DFT results

r2SCAN+U run on Sr6Mn2RuO12 (C2/m) finished: plasma energy ħω_p = 1.04 eV, root-mean-square Fermi velocity = 3.44 ×10⁵ m/s, bulk resistivity × electron mean free path = 173 ×10⁻¹⁶ Ω m², minimum plasma frequency = 0.02 eV, maximum plasma frequency = 1.34 eV, ρ0λ along the best axis = 110 ×10⁻¹⁶ Ω m²
DFT-r2SCAN run on Rh4Ga3Sn (I4/mmm) finished: reflectance at a wavelength of 450 nm = 48 %, reflectance at a wavelength of 550 nm = 48 %, reflectance at a wavelength of 633 nm = 49 %, reflectance at a wavelength of 650 nm = 49 %
DFT-r2SCAN run on LaClF2 (Cmcm) finished: dNN(La–F) = 2.44 Å, dNN(La–Cl) = 2.92 Å
r2SCAN+rVV10 run on GaNbO4 (I-4) finished: electron DOS effective mass = 1.2 m0, effective density of states at the conduction band edge at room temperature = 3.3e+19 cm⁻³, energy of the next conduction band above the lowest one = 0.20 eV, mh* = 6.6 m0, m*_DOS,h = 17 m0, effective density of states in the valence band at room temperature = 1.7e+21 cm⁻³
r2SCAN+rVV10 run on C10H11Cl2NO2 (Pc) finished: hull distance = 353 meV atom⁻¹, cohesive energy Ec = 4.60 eV/atom, ρ_calc = 1.59 g cm⁻³
r2SCAN+U+rVV10 run on Rb2NaVI6 (C2/m) finished: electron DOS effective mass = 4.1 m0, effective density of states at the conduction band edge at room temperature = 2.1e+20 cm⁻³, E(next same-spin CB) − E(lowest CB) = 0.81 eV, absolute energy difference between the majority- and minority-spin conduction band edges = 1.27 eV, mh* = 1.4 m0, m*_DOS,h = 1.8 m0
DFT-r2SCAN run on Ba6Pd2AgAu (R3) finished: mean Bader charge on barium atoms = 1.03 e, mean Bader charge on palladium atoms = -1.65 e, mean Bader charge on silver atoms = -1.36 e, mean Bader charge on gold atoms = -1.53 e
DFT-r2SCAN run on MgMn2RuC (P4/mmm) finished: Im ε_inter at ħω = 3 eV = 12, Im ε_inter at ħω = 5 eV = 7.4